Calculated properties

Task: estimate the DFT-PBE result for Ge3C2 (Cm) (remark: doubtful: it includes the strain energy of another functional's geometry).
Answer: E_form 0.7 eV/atom

Task: estimate the PBE+D3(BJ) result for an ultrathin sheet of MoSeTe (Cm) (1 monolayer).
Answer: E_form -0.3 eV/atom

Q: What does PBE+D3(BJ) give for Sn3MgO4 (Cm)?
A: The E_form is -1.5 eV/atom.

Task: estimate the DFT-PBE result for Be2Ge2As3P (Pm).
Answer: E_form -0.2 eV/atom